Calculated properties

At the LDA level, intermetallic Ta₅Ru [Cmmm, No. 65] (+3% shear strain between [010] and [100]) shows a density of electronic states g(E) within roughly 0.2 eV on either side of the Fermi level of 0.738 states/eV per atom.